Calculated properties

ωB97M-V//ωB97X-D3(BJ) gives the dissociation of SnHBr₂ into SnHBr and Br in the gas phase (remark: not checked against measurements) a dissociation energy at 0 K of 1.87 eV.

B2GP-PLYP-D3(BJ)//ωB97X-D3(BJ) gives Mo(CO)(NO) → Mo(CO) + NO (gas phase) (remark: not checked against measurements; a ground state's spin is unsure; spin-contaminated) a dissociation energy at 0 K of 2.84 eV.

CCSD(T)//ωB97X-D3(BJ) gives the dissociation of Al(O)H into AlH and O in the gas phase (remark: not checked against measurements) a dissociation energy at 0 K of 5.21 eV.

r²SCAN-D4//ωB97X-D3(BJ) gives the gas-phase dissociation As(vinyl)2 → As(vinyl) + C2H3 (remark: not checked against measurements) a dissociation energy at 0 K of 2.97 eV.